Simulation summary

At the r²SCAN level, the CrTiAs$_{2}$(01$\bar{1}$2) surface (P$\bar{3}$m1, No. 164) shows a surface energy of 1.2 J/m².
At the r²SCAN+rVV10 level, the Sn$_{2}$CuLi$_{2}$(102) surface (I4$_{1}$/amd, No. 141) shows a surface energy of 1.0 J/m².